Q: What does rVV10 give for TaSn3SSe7 in Pm?
A: The bulk modulus B0 is 33 GPa.

Q: What does MS-PBEl give for Ru-site Pd (site 1 of 2) in Ru2CoNiAl4 in P4/mmm, No. 123 (1 in every 8 substituted) (remark: doubtful: it includes the strain energy of another functional's geometry)?
A: The substitutional energy is -0.29 eV.

Task: estimate the r2SCAN+D3(BJ) result for a 2D slab of W2SnS4Se2 in Cm, No. 8 (1 layer thick).
Answer: mean distance to the closest neighbouring atom 2.463 angstrom, distance between the outermost atomic planes 3.450 angstrom, lattice constant a 3.331 angstrom and lattice parameter b 17.85 angstrom

Q: What does DFT-PBEsol give for Mn substituting for Co (site 1 of 3) in Co7B3 in P63mc (1 in 28)?
A: The substitutional energy is -0.04 eV.

Q: What does AM05 give for TaRuCoPt in Pmmm?
A: The density of states within about 0.4 eV of the Fermi energy is 0.797 states/eV per atom.

Q: What does evGW@r2SCAN give for BaPdO3 in P6_3mc, No. 186?
A: The calculated VBM–CBM gap is 3.93 eV.

Task: estimate the AM05 result for the (100) surface of Co3Pt4Ni in I4/mmm (9.4 Å film) (remark: doubtful: it includes the strain energy of another functional's geometry).
Answer: γ_surf 2.81 J m-2

Q: What does DFT-r2SCAN give for a (10-10) slab of La2Ir in P-3m1, No. 164 (t_film = 10.9 Å)?
A: The work function is 2.54 eV.

Task: estimate the HSE06+D3(BJ) result for a 2D slab of TaSn3S4Se4 in Pm, No. 6 (2 ML).
Answer: calculated VBM–CBM gap 0.00 eV

Task: estimate the DFT-HSE06 result for YMn2Si in R3m, No. 160.
Answer: calculated VBM–CBM gap 0.00 eV

Task: estimate the DFT-r2SCAN result for a (1 1 0) slab of TiMoN in I4_1md, No. 109 (t_film = 4.4 Å).
Answer: work function 3.61 eV

Task: estimate the DFT-PBEsol result for a (1 0 0) slab of Co3Ag2Cu2 in I4mm, No. 107 (t_film = 5.3 Å).
Answer: net magnetization 0.77 μB/atom

Task: estimate the HISS result for a (10-11) slab of IrPt3Ni3 in R-3, No. 148 (t_film = 11.0 Å).
Answer: density of states within about 0.2 eV of the Fermi energy 0.250 states/eV per atom, spin polarization around the Fermi energy -9.94 % and largest on-site spin moment 1.399 μB

Q: What does DFT-HSE06 give for a (1 1 0) slab of TaW in Fd-3m, No. 227 (t_film = 6.8 Å)?
A: The density of states within about 0.2 eV of the Fermi energy is 0.719 states/eV per atom.

Task: estimate the DFT-PBEsol result for a (1 1 0) slab of Pd3AuZn4 in P4/mmm, No. 123 (t_film = 8.2 Å).
Answer: γ_surf 1.45 J m-2

Task: estimate the MS-PBEl result for Ta2AlC MAX phase.
Answer: density of states within about 0.4 eV of the Fermi energy 0.304 states/eV per atom